formula; space group; method; shear modulus of elasticity [GPa]; elastic modulus (E) [GPa]
Al4Zr8C11; P63/mmc, #194; r2SCAN meta-GGA; 137; 337
ZnHgCuAgBr6; C2, #5; r2SCAN+rVV10; 8; 22
NiTeSe; Pnma; GGA-PBEsol; 44; 113
In2ZnGeN4; Pc, #7; r2SCAN+rVV10; 73; 192
Ta2Zr2HfO11; Pnma, #62; r2SCAN meta-GGA; 86; 229
Re4W5Ti; R-3m, #166; r2SCAN meta-GGA; 166; 425
AlBO3; C2/c, #15; r2SCAN meta-GGA; 152; 375
Ni3W3B2; P-62m, #189; r2SCAN meta-GGA; 161; 411
In2BiS4; P4/nnc, #126; r2SCAN meta-GGA; 13; 33
W5V5Si6; Cm, #8; r2SCAN meta-GGA; 140; 352
InBi2O6; P42/mnm, #136; r2SCAN meta-GGA; 59; 156
elpasolite BiNaCs2Cl6; -; r2SCAN+rVV10; 13; 33